Calculated properties

## AlN(0001)-2×2, N adatom structure, H-covered, reaction Ga(CH3)3(g) + H* → Ga(CH3)2* + CH4(g) (exchange with a surface group; the molecule's C atom bonds to the surface group's H atom, and the rest of the molecule stays on the surface) at a surface N adatom, surface supercell of 1.00 nm²
RPBE//r2SCAN+rVV10 results
remark: not checked against measurements; a higher saddle may lie on the way
Ea from the adsorbed state: 1.49 eV
relative energy of the transition state (zero = separated reactants): 1.45 eV
reverse barrier from the adsorbed products: 1.85 eV

## bare a-Al2O3, reaction SiMe3(NMe2) → SiMe3* + NMe2* (SiMe3(NMe2) = (dimethylamino)trimethylsilane), supercell area of 1.11 nm²
rev-vdW-DF2//r2SCAN+rVV10 results
remark: r2SCAN+rVV10 missed its lab check on barriers; one patch of a glass that a learned potential made
activation barrier relative to the adsorbed state: 0.43 eV
ΔETS (vs. separated reactants): -1.33 eV

## amorphous SiO2 with a methylated surface, used as a model of SiOCH, having 2.8 Si-CH3 and 1.4 OH per square nanometer, reaction benzaldehyde → C7H6O(CH3)* (in which the surface's Si-C bond parts, with what it took from the surface in brackets), supercell area of 1.45 nm²
rev-vdW-DF2//r2SCAN+rVV10 results
remark: r2SCAN+rVV10 missed its lab check on barriers; a lower, reacted state exists; one patch of a glass that a learned potential made; the slab may have a lower form
activation barrier relative to the adsorbed state: 2.84 eV

## clean Si(001)-2×1, calculated in a cell of four dimers, reaction SiH3CH3(g) → SiH2CH3* + H* (dissociative adsorption) at the two atoms of one dimer (bare Si and bare Si), surface supercell of 1.18 nm²
rev-vdW-DF2//r2SCAN+rVV10 results
remark: r2SCAN+rVV10 missed its lab check on barriers
Ea from the adsorbed state: 0.36 eV
relative energy of the transition state (zero = separated reactants): -0.20 eV
activation energy for the back reaction: 1.93 eV
energetic span δE, max(Ej − Ei) with state j after state i: 0.36 eV

## bare TiN(100), reaction RuCp2 → C10H9Ru* + H* (by C-H scission, on the surface's metal atoms; RuCp2 = bis(cyclopentadienyl)ruthenium) at a full inhibitor layer of aniline (bound by aniline → C6H6N* + ½ H2; 4.5 per nm²), 1.78 nm² cell
rev-vdW-DF2//r2SCAN+rVV10 results
remark: not checked against measurements; from a constrained structure, not a true saddle; its electronic state is in doubt
activation barrier relative to the adsorbed state: 3.90 eV

## H-terminated Si(001)-(2×1) except at the reaction site, reaction GeH4(g) → GeH3* + H* (dissociative adsorption) at the two atoms of one dimer (bare Ge and bare Ge), surface supercell of 2.36 nm²
ωB97M-V//r2SCAN+rVV10 results
remark: r2SCAN+rVV10 missed its lab check on barriers
Ea from the adsorbed state: 0.76 eV
relative energy of the transition state (zero = separated reactants): 0.37 eV
activation energy for the back reaction: 2.44 eV
energetic span δE, max(Ej − Ei) with state j after state i: 0.76 eV

## Si3N4(0001) (β phase) covered by NH2 at 6.0 per nm² and NH at 6.0 per nm², etch step (*N)2Si(OH)2 + HCOOH(g) → (*N)Si(OCHO)(OH)2 + *NH (HCOOH breaking the Si-N back bond; once the site has reacted with 1 H2O; the site also has a dative bond to *NH2), cell area 1.50 nm²
HSE06-D3(BJ)//r2SCAN+rVV10 results
remark: r2SCAN+rVV10 missed its lab check on barriers
Ea from the adsorbed state: 3.13 eV
apparent activation barrier relative to the separated reactants: 2.40 eV
energy barrier for the back reaction: 3.22 eV

## bare InP(111)A-(2×2), reaction Zn(C2H5)2(g) → ZnC2H5* + C2H5* (dissociative adsorption; ZnC2H5 goes to the P atom and C2H5 to the In atom) at two bonded surface atoms (bare In and bare P), surface supercell of 1.80 nm²
r2SCAN+rVV10 results
remark: this method missed its lab check on barriers
Ea from the adsorbed state: 0.10 eV
relative energy of the transition state (zero = separated reactants): -0.67 eV
activation energy for the back reaction: 1.51 eV
energetic span δE, max(Ej − Ei) with state j after state i: 0.10 eV

## hydroxylated ZrO2 (monoclinic) (-111), 4.5 bridging OH/nm^2, reaction (O)2Zr(C5H5)(NMe2)* + H2O → (O)2Zr(C5H5)(OH)* + HNMe2 (co-reactant's ligand exchange; following O-H* + ZrCp(NMe2)3 → O-Zr(C5H5)(NMe2)2* + HNMe2 and then O-H* + O-Zr(C5H5)(NMe2)2* → (O)2Zr(C5H5)(NMe2)* + HNMe2; the grafted Zr is bonded to three O of the surface), surface supercell of 1.33 nm²
r2SCAN+rVV10 results
remark: this method missed its lab check on barriers
Ea from the adsorbed state: 0.81 eV
relative energy of the transition state (zero = separated reactants): -0.36 eV
reverse barrier from the adsorbed products: 1.35 eV
Ea,overall incl. desorption (largest energy increase from any state to a later one): 1.33 eV

## bilayer-stepped 4H-SiC(000-1), otherwise H-saturated, reaction SiHCl3(g) → SiCl3* + H* (dissociative adsorption) at two neighbouring atoms of a step's edge (bare Si and bare Si), surface supercell of 2.62 nm²
rev-vdW-DF2//r2SCAN+rVV10 results
remark: r2SCAN+rVV10 missed its lab check on barriers; a barrierless path may exist; a spin crossing wasn't calculated; a structure isn't fully relaxed; its electronic state is in doubt
Ea from the adsorbed state: -0.01 eV
relative energy of the transition state (zero = separated reactants): -0.45 eV
activation energy for the back reaction: 2.64 eV
energetic span δE, max(Ej − Ei) with state j after state i: 0.00 eV

## pristine Mo(110), reaction BuNH2 → C4H10N* + H* (by C-H scission; BuNH2 = butylamine), supercell area of 1.12 nm²
optB88-vdW//r2SCAN+rVV10 results
remark: r2SCAN+rVV10 missed its lab check on barriers
activation barrier relative to the adsorbed state: 0.70 eV
ΔETS (vs. separated reactants): -0.86 eV

## otherwise H-covered Si0.25Ge0.75(001)-2×1, reaction Si2H6(g) → SiH3* + SiH3* (dissociative adsorption) at the two atoms of one dimer (bare Si and bare Si), 2.51 nm² cell
HSE06-D3(BJ)//r2SCAN+rVV10 results
remark: r2SCAN+rVV10 missed its lab check on barriers; one random arrangement of the alloy
Ea from the adsorbed state: 0.58 eV
relative energy of the transition state (zero = separated reactants): -0.05 eV
activation energy for the back reaction: 2.78 eV
energetic span δE, max(Ej − Ei) with state j after state i: 0.58 eV

## Ge(111):Cl with one Cl per top Ge, etch step (*Ge)2GeCl2 + HCl(g) → (*Ge)GeCl3 + *GeH (HCl breaking the Ge-Ge back bond; once the site has reacted with 1 HCl), cell area 1.25 nm²
RPBE//r2SCAN+rVV10 results
remark: r2SCAN+rVV10 missed its lab check on barriers; a barrierless path may exist; a higher saddle may lie on the way; includes the strain of a crowded layer; other bonds change too; the saddle covers only a later part of the step
Ea from the adsorbed state: 0.93 eV
apparent activation barrier relative to the separated reactants: 0.97 eV
highest overall barrier between any state and a later state on the energy profile: 0.97 eV

## amorphous HfO2 with 6.7×10¹⁴ OH/cm², reaction Mo(CO)6 → Mo(CO)5* + CO, supercell area of 1.19 nm²
optB88-vdW//r2SCAN+rVV10 results
remark: r2SCAN+rVV10 missed its lab check on barriers; one patch of a glass that a learned potential made
activation barrier relative to the adsorbed state: 1.09 eV
ΔETS (vs. separated reactants): 0.26 eV